Computed values

Crystal & Space group & System & Theory & Remark & Surface energy γ [J/m²] \\
\hline
tetragonal Pd$_2$GeSi(110) slab & P4mm, No. 99 & 19.3 Å film & r2SCAN+rVV10 & doubtful: it includes the strain energy of another functional's geometry & 0.98 \\
tetragonal NiHfGe$_2$(100) slab & P4/nmm, No. 129 & 9.5 Å film & HSE06 hybrid DFT & doubtful: it includes the strain energy of another functional's geometry & 1.78 \\
Au2InSn & R3m & (11-20) surface, 5.9 Å film & HSE06 hybrid DFT & doubtful: it includes the strain energy of another functional's geometry & 0.52 \\
chalcopyrite copper gallium ditelluride(110) slab & - & 6.4 Å film & DFT (PBEsol) & - & 0.38 \\
orthorhombic CdSr$_2$Sb$_2$(100) slab & Cmc2$_1$, No. 36 & 4.7 Å film & DFT (PBEsol) & - & 0.72 \\
Pb2SO4F2 & C2/c & (001) surface, 4.1 Å film & MACE-MPA-0 (machine-learned potential) & - & 0.24 \\
TaFe4Al3 & P4/mmm & (110) surface, 4.1 Å film & r2SCAN meta-GGA & - & 1.66 \\
monoclinic ZnHg$_3$S$_4$(010) slab & Cm, No. 8 & 4.0 Å film & HISS+SOC & doubtful: it includes the strain energy of another functional's geometry & 0.21 \\
NiWO4 & P2/c & (010) surface, 5.6 Å film & r2SCAN meta-GGA & not the ground state & 1.01 \\
tetragonal Ga$_3$RhSr(100) slab & I4mm, No. 107 & 8.7 Å film & rev-vdW-DF2 & doubtful: it includes the strain energy of another functional's geometry & 0.98 \\
orthorhombic ZnTa$_2$Ti$_2$(100) slab & Fmmm, No. 69 & 5.2 Å film & DFT-LDA & doubtful: it includes the strain energy of another functional's geometry & 2.52 \\
tetragonal GaBaSbF(100) slab & P4/nmm, No. 129 & 7.2 Å film & r2SCAN+D3(BJ)-ATM+SOC & - & 0.52 \\